melt-quenched amorphous InGaZnO4 (quench rate 270 K/ps), Ga atom (bonded to 5 O; 3.48 Å from the defect) at interstitial H (charge -1; as a hydroxyl; nearest metals Ga at 2.5 Å, Zn at 2.6 Å, Zn at 2.7 Å, In at 2.7 Å and Zn at 2.8 Å) by r²SCAN (remark: such values missed their lab check; a learned potential made the glass; it may ionize in a larger cell; metals trap two of the electrons, and in HSE06 such forms are almost never as stable as charge +1; includes a lasting rearrangement of the glass; the sign means little, as η is near 1) → quadrupole interaction constant C_Q of the ⁷¹Ga nucleus -12.3 MHz, η_Q 0.98
a-In–Ga–Zn–O with cation ratio In:Ga:Zn = 1:3:6, Ga atom (bonded to 5 O; 3.13 Å from the defect) at interstitial H (charge +1; as a hydroxyl; nearest metals Zn at 2.5 Å, Zn at 2.5 Å, Zn at 2.5 Å, In at 2.6 Å and Zn at 3.1 Å) by r²SCAN (remark: such values missed their lab check; a learned potential made the glass) → quadrupole interaction constant C_Q of the ⁷¹Ga nucleus -19.7 MHz, η_Q 0.65